HSE06+D3(BJ) run on In2TeSe [P-6m2] finished: calculated widest gap near the Fermi level = 0.530 eV, calculated gap between filled and empty levels = 0.530 eV